Q: What does PET-MAD-S 1.6 (machine-learned potential) give for hexagonal Mg2LaTe3F [P-6m2, no. 187]?
A: The enthalpy of formation is -1.9 eV atom⁻¹.

Q: What does MACE-MPA-0 (machine-learned potential) give for monoclinic Cr3WSb4 [P2/m, no. 10] (remark: doubtful: it relaxed to a cell whose proportions differ from the given one's by over 8%)?
A: The atomic volume is 21 A^3/atom.

Task: estimate the DFT (PBEsol) result for NbMoO5 [Amm2] (-1.2% biaxial strain in the (001) plane).
Answer: near-Fermi-level density of states (DOS, window half-width ≈ 0.2 eV) 0.328 states/eV per atom and average in-plane normal stress (+ tensile, − compressive) -4.618 GPa

Q: What does vdW-DF-cx give for tetragonal Sr2CaTi2O7 [I4mm, no. 107]?
A: The theoretical Eg^dir is 2.182 eV.

Q: What does PET-OMat-S (machine-learned potential) give for α-quartz-type carbon dioxide?
A: The total energy with respect to the P41212 structure is 98.21 meV/atom.

Task: estimate the EAM (force field) result for Au3Fe [C2/m].
Answer: GH 42.70 GPa, aggregate Young's modulus Y (VRH) 118.5 GPa, ν_VRH 0.388, speed of sound (longitudinal, polycrystalline) 3.664 km/s, polycrystalline shear wave velocity 1.570 km/s and Debye characteristic temperature from elastic data 211.8 K

Q: What does PBE0 give for orthorhombic GaAl3Sb2As2 [Amm2, no. 38]?
A: The theoretical energy band gap is 1.8 eV.

Task: estimate the DFT-LDA result for CsCuF2 [R-3m].
Answer: electron effective mass m* 0.48 m_0